First-principles data

Sn$_2$NiCo (space group #164) by PET-OMat-S (machine-learned potential) -> bulk modulus 112 GPa
Ac$_4$N$_2$O$_2$BrCl (space group #8) by r2SCAN+D3(BJ)-ATM (remark: doubtful: it includes the strain energy of another functional's geometry) -> ΔH$_f$ -2.66 eV per atom
BeZn3S3Se (space group R3m) by SevenNet-l3i5 (machine-learned potential) -> ΔH$_f$ -0.79 eV per atom
In$_2$MgSe$_4$ (space group #97) by evGW0@r2SCAN -> calculated minimum direct band gap 0.882 eV
ordered Ca$_{0.5}$Ba$_{0.5}$Se (space group #166) by DD-PBE0 -> calculated E$_{gap}$ 2.96 eV
Sc2TeS (space group P63/mmc), -1.2% biaxial strain in the (0001) plane by r2SCAN meta-GGA -> cell length a 3.806 Å, cell length c 13.22 Å, crystal density 4.999 g/cm^3, average nearest-neighbor distance 2.668 Å, minimum first-shell coordination distance d$_{min}$ of Sc 2.575 Å, maximum first-shell Sc–neighbour separation r$_{max}$ 2.575 Å
B$_2$NP (space group #31), -2.25% [010] uniaxial strain by r2SCAN meta-GGA -> maximum first-shell N–neighbour separation r$_{max}$ 1.722 Å, average transverse strain 0.341 %
ordered Ga$_{0.5}$Al$_{0.5}$N (space group #156) by GGA-PBEsol (remark: doubtful) -> κ$_L$,c(300 K) 118.3 W/(m K)